Calculated properties

Task: estimate the CCSD(T)//PBE0-D3(BJ) result for the gas-phase reaction CdF → Cd + F.
Answer: bond dissociation enthalpy at 298 K 232.6 kJ/mol